HSE06 on r2SCAN geometries predicts that an O atom (bonded to 2 In and 2 Ga; to 2 In and 1 Ga without the defect; 2.79 Å from the defect) at interstitial H (charge -1; as H on metal; nearest metals Ga at 1.6 Å, In at 2.2 Å, Zn at 3.5 Å, Zn at 3.8 Å and In at 4.0 Å) in low-density amorphous structure of InGaZnO₄ at 4.75 grams per cubic centimetre (remark: such values missed their lab check; a learned potential made the glass; usually not the lowest form at this charge; the sign means little, as η is near 1) has a ¹⁷O NMR quadrupolar coupling parameter C_Q of 2.84 MHz.